- Ba₃Mn₂O₈ in R3̄m, #166: r2SCAN+U density 5.33 g/cm³, energy above the convex hull of competing phases 0 meV atom⁻¹; vs expt.: density 5.25 g/cm³